Rh2Si (No. 62) was studied in PBEsol + Boltzmann transport (remark: the same calculation in r2SCAN missed its lab check; the mean free path is too short for Boltzmann transport to be reliable), where its electron-phonon resistivity at 373 K along [100] equals 55.8 μΩ cm, its ρ_ph along the b axis at 373 K equals 70.1 μΩ cm, its phonon-limited electrical resistivity along c at 373 K equals 49.5 μΩ cm and its direction-averaged phonon-limited resistivity at 373 K equals 57.3 μΩ cm. Within r2SCAN + spin-orbit coupling + Boltzmann transport, ZrIr (No. 63) (remark: the same calculation in r2SCAN missed its lab check) is found to have an electron-phonon resistivity at 373 K along [100] of 10.9 μΩ cm, a ρ_ph along the b axis at 373 K of 70.9 μΩ cm, a phonon-limited electrical resistivity along c at 373 K of 23.7 μΩ cm and a direction-averaged phonon-limited resistivity at 373 K of 20.2 μΩ cm.